Formula; Symmetry; Theory; Remark; Result
tetragonal Al₄Cu₂Fe₃Mg; P4/mmm; r2SCAN+rVV10; -; "maximum atomic magnetic moment μ_max 2.07 μ_B; magnetisation μ_0M 0.00 T; magnitude of the spin polarization at the Fermi level 0.00 %; energy by which FM order is favored over the best competing order -37 meV per magnetic atom"
ScVRh2; Fm-3m; r²SCAN; -; "maximum atomic magnetic moment μ_max 1.80 μ_B; magnetisation μ_0M 0.00 T; magnitude of the spin polarization at the Fermi level 0.00 %; energy by which FM order is favored over the best competing order -32 meV per magnetic atom"
monoclinic LiO₂W; C2/c; r2SCAN+U; -; "maximum atomic magnetic moment μ_max 1.29 μ_B; magnetisation μ_0M 0.00 T"
Sc3N; C2/m; r²SCAN; -; "maximum atomic magnetic moment μ_max 0.59 μ_B; magnetisation μ_0M 0.00 T; magnitude of the spin polarization at the Fermi level 0.00 %; energy by which FM order is favored over the best competing order -8 meV per magnetic atom"
hexagonal S₆Ta₃Ti; P6₃22; r2SCAN+rVV10; the magnetic order is undecided; "maximum atomic magnetic moment μ_max 0.79 μ_B; magnetisation μ_0M 0.07 T; magnitude of the spin polarization at the Fermi level 82 %; energy by which FM order is favored over the best competing order 0.0 meV per magnetic atom"
triclinic AlMn₃NaO₈; P1̄; HSE06; -; "maximum atomic magnetic moment μ_max 2.57 μ_B; magnetisation μ_0M 0.00 T; energy by which FM order is favored over the best competing order -15 meV per magnetic atom"
Fe2Ni2Ir; P21/m; r²SCAN; the magnetic order is undecided; "maximum atomic magnetic moment μ_max 3.24 μ_B; magnetisation μ_0M 1.63 T; magnitude of the spin polarization at the Fermi level 50 %; energy by which FM order is favored over the best competing order 1 meV per magnetic atom"
Sc2GaTiO5; P-1; r2SCAN+U; the magnetic order is undecided; "maximum atomic magnetic moment μ_max 0.67 μ_B; magnetisation μ_0M 0.07 T; magnitude of the spin polarization at the Fermi level 11 %; energy by which FM order is favored over the best competing order -1 meV per magnetic atom"
CoGaTaS5; P-3m1; r2SCAN+rVV10; the magnetic order is undecided; "maximum atomic magnetic moment μ_max 0.27 μ_B; magnetisation μ_0M 0.05 T; magnitude of the spin polarization at the Fermi level 58 %; energy by which FM order is favored over the best competing order 0.0 meV per magnetic atom"
rhombohedral Al₂O₆RuV; R3; r2SCAN+U; -; "maximum atomic magnetic moment μ_max 1.53 μ_B; magnetisation μ_0M 0.13 T; magnitude of the spin polarization at the Fermi level 100 %; energy by which FM order is favored over the best competing order 12 meV per magnetic atom"
rhombohedral Cl₂Ni₇O₁₈Te₆; R3̄; r2SCAN+U; -; "maximum atomic magnetic moment μ_max 1.70 μ_B; magnetisation μ_0M 0.00 T; energy by which FM order is favored over the best competing order -2 meV per magnetic atom"
monoclinic AsBi₃Cr; P2₁; r2SCAN+rVV10; -; "maximum atomic magnetic moment μ_max 2.88 μ_B; magnetisation μ_0M 0.00 T; magnitude of the spin polarization at the Fermi level 2 %; energy by which FM order is favored over the best competing order -51 meV per magnetic atom"